Simulation summary

r2SCAN gives interstitial P (P(i)) diffusion in cubic AlMo3 (Pm-3n) (highest saddle point for 3D diffusion, P coordinated by 6 Mo and 1 Al, host Mo displaced from lattice sites) a nearest P–Mo separation of 2.11 Å, a nearest P–Al separation of 2.20 Å, a distance from P to the nearest ideal Mo lattice site (vacant) of 1.30 Å and a jump length of P of 1.85 Å.